Computed values

Compound; Theory; Lowest swap energy with the first subsurface layer [eV]; Forward barrier of the O + H step [eV]
Ir3Ru/Ru(0001) at −1.2% strain, 160 °C, 10000 Pa; RPBE; 0.27; 1.08